First-principles data

formula & symmetry & case & method & result \\
\hline
CoCuSn4 & P4/mmm & - & MACE-MPA-0 (machine-learned potential) & lowest optical phonon at the zone centre (negative if imaginary) 53.85 cm⁻¹ \\
tetragonal LaIrSb & I4₁md & - & PBEsol & lowest optical phonon at the zone centre (negative if imaginary) 53.96 cm⁻¹; resistivity from phonons at 300 K (in the basal plane) 93.96 μΩ cm; resistivity from phonons at 300 K (along c) 164.0 μΩ cm; electron-phonon coupling constant λ 0.603; electrons' mean free path at 300 K 2.628 nm \\
rhombohedral Rb₃TaSeTe₃ & R3m & on the lattice of K3TaSeTe3 & r²SCAN & lowest optical phonon at the zone centre (negative if imaginary) 38.29 cm⁻¹; mean electronic relative permittivity 4.667; long-wavelength refractive index (mean over directions) 2.160 \\
Heusler TiFe₂Sn & Fm3̄m & - & MACE-MPA-0 (machine-learned potential) & lowest optical phonon at the zone centre (negative if imaginary) 227.6 cm⁻¹ \\
cubic MgTiZnPt & F4̄3m & - & MACE-MPA-0 (machine-learned potential) & lowest optical phonon at the zone centre (negative if imaginary) 88.37 cm⁻¹ \\
rhombohedral Cd₃HgS₃Te & R3m & - & Stillinger-Weber (force field) & lowest optical phonon at the zone centre (negative if imaginary) 85.61 cm⁻¹ \\
WTiSiN & Pmm2 & - & PET-MAD-S 1.6 (machine-learned potential) & lowest optical phonon at the zone centre (negative if imaginary) 171.4 cm⁻¹ \\
thortveitite-type indium disilicate & - & +2% uniaxial strain along [001], other dimensions held & PBEsol & lowest optical phonon at the zone centre (negative if imaginary) 105.9 cm⁻¹ \\
hexagonal InBiO₂ & P6₃/mmc & - & HSE06 & lowest optical phonon at the zone centre (negative if imaginary) 36.90 cm⁻¹ \\
trigonal Ca₂SnTe₃ & P3̄m1 & - & optB88-vdW & lowest optical phonon at the zone centre (negative if imaginary) 51.45 cm⁻¹ \\
hexagonal TlGaSSe & P6₃mc & - & rVV10 & lowest optical phonon at the zone centre (negative if imaginary) 15.89 cm⁻¹ \\
hexagonal Na₃Sr₃AsSb₂ & P6̄2m & - & HSE06 & lowest optical phonon at the zone centre (negative if imaginary) 84.12 cm⁻¹ \\
Sn2S2SeTe & P3m1 & +1% uniaxial strain along [1-100], other dimensions held & r2SCAN+D3(BJ) & lowest optical phonon at the zone centre (negative if imaginary) 22.45 cm⁻¹ \\
tetragonal Ca₁₀CuAg & I4/mmm & +2.4% biaxial strain in the (110) plane & r²SCAN & lowest optical phonon at the zone centre (negative if imaginary) 43.43 cm⁻¹ \\
1T-NbSe2 & P-3m1 & +1.5% uniaxial strain along [1-100] & optPBE-vdW & lowest optical phonon at the zone centre (negative if imaginary) 142.2 cm⁻¹ \\
cubic VRhSb & F4̄3m & at 5 GPa & r²SCAN & lowest optical phonon at the zone centre (negative if imaginary) 212.2 cm⁻¹ \\